| Compound | Symmetry | Theory | Result |
|---|---|---|---|
| monoclinic Zn2MgO3 | Cc | r²SCAN | second-order elastic constant C46 -24.6 GPa |
| orthorhombic RhF4 (rhodium tetrafluoride) | Fdd2 | PBEsol+U | second-order elastic constant C44 22.6 GPa; second-order elastic constant C55 18.0 GPa; second-order elastic constant C66 44.5 GPa |
| monoclinic WV2O8 | Cm | r²SCAN | second-order elastic constant C46 0.2 GPa |
| orthorhombic RbAs | P212121 | r2SCAN+rVV10 and r2SCAN | second-order elastic constant C44 6.8 GPa; second-order elastic constant C55 13.5 GPa; second-order elastic constant C66 4.5 GPa |
| orthorhombic VBiSr2O6 | Cmc21 | r²SCAN | second-order elastic constant C11 118 GPa; second-order elastic constant C12 24.8 GPa; second-order elastic constant C13 51.0 GPa; second-order elastic constant C22 68.3 GPa; second-order elastic constant C23 40.4 GPa; second-order elastic constant C33 152 GPa |
| rhombohedral GaNiBi2O6 | R3 | r2SCAN+U and HSE06 | second-order elastic constant C15 -4.7 GPa |
| tetragonal ordered Ta1.8Nb0.2O5 | I-4 | r²SCAN | second-order elastic constant C16 -55.8 GPa |
| half-Heusler lithium zinc phosphide | - | r²SCAN | second-order elastic constant C11 139 GPa; second-order elastic constant C12 35.9 GPa; second-order elastic constant C44 61.4 GPa |